Calculated properties

TiGeSb in P4/nmm, tetragonal, (001) face, slab: large / RPBE / adsorption energy of Cl by RPBE: -0.46 eV
Ti22N29 in C2/m, monoclinic, (001) face / RPBE / adsorption energy of Cl by RPBE: -0.52 eV
Mg14CdPb in P-3m1, trigonal, (0001) face / RPBE / adsorption energy of Cl by RPBE: -1.57 eV / adsorption energy of OH by RPBE: -1.30 eV / adsorption energy of Cl less that of OH by RPBE: -0.27 eV
Cu28Be3Ge5 in Cm, monoclinic, (001) face / RPBE / adsorption energy of Cl by RPBE: -0.87 eV / adsorption energy of OH by RPBE: 0.14 eV / adsorption energy of Cl less that of OH by RPBE: -1.02 eV